| crystal | space group | case | theory | result |
|---|---|---|---|---|
| C2N2S2Se | No. 62 | under biaxial strain of +3.6% in the (001) plane, other dimensions fixed | HISS | calculated minimum direct energy gap 4.006 eV; directionally averaged hole effective mass (harmonic mean) 2.396 m₀ |
| LaGeNbO6 | P-31c | - | DD-PBE0 | calculated minimum direct energy gap 5.374 eV |